First-principles data

HSE06 run on Hf7Co6 (R-3m), on the lattice of Nb7Co6 finished: DOS within ~0.4 eV of E_F = 0.498 states/eV per atom
HSE03 run on C4CrHfZr2 (P1), ordered, space group Cm finished: DOS within ~0.4 eV of E_F = 0.213 states/eV per atom, spin polarization near E_F = 52.37 %, maximum atom-resolved spin moment = 2.456 μ_B
r2SCAN run on Al3Ga2N6Na3 (P-6) finished: DOS within ~0.4 eV of E_F = 0.212 states/eV per atom
SCAN run on Sn3Y (I4/mmm) finished: DOS within ~0.4 eV of E_F = 0.436 states/eV per atom
SCAN run on Ba5Ga5Sn (P-6m2), biaxially strained by +2.4% in the (0001) plane finished: DOS within ~0.4 eV of E_F = 0.367 states/eV per atom
PBEsol run on WSnPt2S8 (C2/m) finished: DOS within ~0.4 eV of E_F = 0.352 states/eV per atom
GFN1-xTB (tight binding) run on GaPdS8W4 (F-43m) (remark: doubtful: the average over energy may be far from the value at the Fermi level itself, and can even change the other way) finished: DOS within ~0.4 eV of E_F = 0.468 states/eV per atom
PBEsol run on MnPd2 (Pnma) (remark: not the ground state; doubtful: the average over energy may be far from the value at the Fermi level itself, and can even change the other way) finished: DOS within ~0.4 eV of E_F = 0.679 states/eV per atom
LDA run on NiPdPt2Zr4 (P1) finished: DOS within ~0.4 eV of E_F = 0.819 states/eV per atom
PBEsol run on C5Hf3In2NY (P1) finished: DOS within ~0.4 eV of E_F = 0.396 states/eV per atom
GFN1-xTB (tight binding) run on β-tin silicon (I41/amd) finished: DOS within ~0.4 eV of E_F = 0.531 states/eV per atom, E − E(Pm-3m) = 150.9 meV/atom
PBEsol run on AgB2F8Ni (P-3m1) finished: DOS within ~0.4 eV of E_F = 0.282 states/eV per atom, spin polarization near E_F = -83.51 %, maximum atom-resolved spin moment = 1.085 μ_B
PBEsol run on Al5CoIrTa (P2), ordered, space group Pmm2 finished: DOS within ~0.4 eV of E_F = 0.484 states/eV per atom
AM05 run on Cu2ScZn (P4/mmm), ordered, space group P4/mmm, 33% unlike pairs finished: DOS within ~0.4 eV of E_F = 0.580 states/eV per atom
r2SCAN run on IrSc3Zn2 (I4/mmm) finished: DOS within ~0.4 eV of E_F = 0.533 states/eV per atom
PBEsol run on AlCuTe8V4 (P-42m) finished: DOS within ~0.4 eV of E_F = 0.609 states/eV per atom, spin polarization near E_F = 96.58 %, maximum atom-resolved spin moment = 2.003 μ_B